Calculated properties

gaseous TaCl4(dmp) (dmp: 3-dimethylaminopropyl) was studied in PBE0-D3(BJ), where its μ equals 4.93 D, its E_HOMO equals -7.62 eV, its calculated HOMO–LUMO gap equals 4.82 eV, its ZPE correction to the electronic energy equals 459.9 kJ mol⁻¹, its S°(298 K) equals 514 J/(mol K) and its harmonic IR peak position of the most intense band equals 346 cm⁻¹.
an adlayer of atomic O on Co(0001) (0.85 nm² cell) was studied in rev-vdW-DF2 (remark: not checked against measurements), where its ΔE_f per adsorbate at 15.3 nm^-2 vs. O2(g), mean equals -2.02 eV, its ΔE_f per adsorbate at 16.5 nm^-2 vs. O2(g), mean equals -1.95 eV and its ΔE_f per adsorbate at 18.8 nm^-2 vs. O2(g), mean equals -1.80 eV.
Within r²SCAN + defect scattering theory, S substituting for Al in an off-center position in CuAl2 (I4/mcm) (remark: not checked against measurements) is found to have a direction-averaged residual resistivity per atomic percent in the dilute limit of 11.7 μΩ cm per at.%, a dilute-limit defect resistivity per at.% for current along a of 11.9 μΩ cm per at.% and a dilute-limit defect resistivity per at.% for current along c of 11.4 μΩ cm per at.%.
a pseudomorphic Ir overlayer on Mo(110) (1 monolayer) was studied in r²SCAN+rVV10, where its WF equals 4.75 eV, its d_min between first-ML atoms and substrate Mo equals 2.61 Å, its first-layer Bader charge per atom equals -0.46 e, its unsigned Hirshfeld spin moment per atom in the outermost layer equals 0.00 μ_B and its d-band centre of the outermost atomic layer, referenced to the Fermi energy equals -2.13 eV.
wurtzite GaN co-doped with Mg (8.33% of cation sites) and Si (8.33% of cation sites) (zero external stress, random alloy modelled by one Ga40Mg4Si4N48 SQS, no domain walls) was studied in DFT-HSE06 (remark: not checked against measurements), where its stiffness coefficient C11 equals 356 GPa, its stiffness coefficient C12 equals 130 GPa, its stiffness coefficient C13 equals 97 GPa, its stiffness coefficient C33 equals 378 GPa and its stiffness coefficient C44 equals 98 GPa.
an acac adlayer on Ni/Si-terminated NiSi(111) (1.16 nm² cell, acac: acetylacetonate) was studied in optB88-vdW//rev-vdW-DF2 (remark: not checked against measurements; lies above a mixture of thinner and denser layers in rev-vdW-DF2), where its average formation energy ΔE_form per adsorbed species at 3.5 adsorbates/nm², with gaseous CH4, H2O and H2 as references equals 3.71 eV.
the gas-phase reaction SiCl3OH → SiCl2OH + Cl was studied in RPBE//PBE0-D3(BJ) (remark: not checked against measurements), where its heat of reaction, ΔH, at 298 K equals 417.7 kJ mol⁻¹.
Pd on Si's site in Si2ON2 (Cmc21) was studied in r²SCAN with HSE06 band edges, where its ZPL (h⁺ capture at q = -2) equals 3.85 eV, its reorganization energy for hole capture by the q = -2 defect equals 0.77 eV, its average phonon energy ⟨ħω⟩ for hole trapping at a defect of charge -2 equals 82 meV, its lower bound on the electron–phonon coupling strength (Huang–Rhys S) for hole capture at defect charge -2 equals 9.3, its classical activation barrier to radiationless hole capture at a centre of charge -2 equals 3.12 eV and its emission linewidth at 300 K for hole capture by the -2 charge state equals 0.62 eV.